Formula; Symmetry; Theory; Result
InVO4; Cmcm; r²SCAN; "5s orbital population per In atom (occupied states) 0.5; occupied In 5s band center relative to the valence band maximum -4.91 eV; 5p orbital population per In atom (occupied states) 0.6; occupied In 5p band center relative to the valence band maximum -3.25 eV; 3d orbital population per V atom (occupied states) 2.9; occupied V 3d band center relative to the valence band maximum -2.85 eV"
Ra2SrSe3; P-3m1; r2SCAN+rVV10; "4p orbital population per Se atom (occupied states) 5.5; occupied Se 4p band center relative to the valence band maximum -0.86 eV"